We ran GGA-PBEsol on substitutional As on Si sites at the MoSi2(110)/TaN(0001) interface (tetragonal MoSi2, Ta-terminated WC-type TaN) (one impurity atom per 0.71 nm², near-coincidence match of 4:9 surface cells, in-plane rotation 0.1°, misfit accommodated by straining TaN 2.8% and 2.5%) (remark: not checked against measurements; an idealized interface, with no sites tried inside the TaN) and found that its E_seg at the most stable segregation site, relative to a substitutional site in bulk MoSi2 (negative if bound) is -0.18 eV.